Simulation summary

α-Al2O3 (R-3c), Ge on Al's site next to Zr on Al's site, charge -1, spin 1/2, about C3 symmetry by r²SCAN on HSE06 geometries -> total aluminum spin population 0.01 electrons, total germanium spin population 0.41 electrons, total oxygen spin population 0.39 electrons, total zirconium spin population 0.19 electrons
wurtzite aluminum nitride, Mg_Al-Zn_Al complex, charge q = 0, electron spin 1, symmetry ≈ Cs by PBEsol on HSE06 geometries -> total aluminum spin population 0.04 electrons, total magnesium spin population 0.01 electrons, total nitrogen spin population 1.83 electrons, total zinc spin population 0.11 electrons